First-principles data

Compound; Space group; Case; Functional; Result
In2Al2AsSb3; R3m; Cd at the In position (Cd_In) (site 1 of 2), 1 in 8; DFT-LDA; "cell length a 4.341 Å; lattice constant c 43.18 Å; average nearest-neighbor distance at the 4-coordinate dopant site 2.703 Å; per-atom volume change ΔV/V_0 -0.537 %"
HfTiS4 (hafnium titanium sulfide); Pc; (010) surface, 11.9 Å film; PET-OMat-S (machine-learned potential); γ_surf 0.31 J/m^2
SnSi5 (tin silicide); P3m1; (11-20) surface, 8.0 Å film, hydrogen-capped; DFT (PBEsol); EA 3.57 eV
PtSe (platinum selenide); P4_2/m; -; PET-OMat-S (machine-learned potential); enthalpy of formation -0.29 eV/atom